DFT results

formula	system	functional	remark	result
Co6 adsorbed on the α-cristobalite SiO₂(101) surface with 4.9 Si-H groups per nm²	lowest-energy structure found, unreacted with the surface	r2SCAN+rVV10	this method missed its lab check; may include a change of the surface itself; rests on an intact structure that is metastable against reacting with the surface	dissociation energy for loss of one atom as an isolated adatom 3.94 eV
monoclinic hafnium(IV) oxide	substitutional Nb on the Hf site complexed with substitutional Sn on the Hf site, energetically preferred configuration in each charge state	DD-r2SCAN	the supercell may bias an open shell's anisotropy; not checked against measurements	formation energy sensitivity to equibiaxial tensile strain in the (001) plane for the defect with charge 0, ∂E_form/∂ε 73 meV/%; strain derivative of the defect formation energy under uniaxial tension along [100], charge state 0 11 meV/%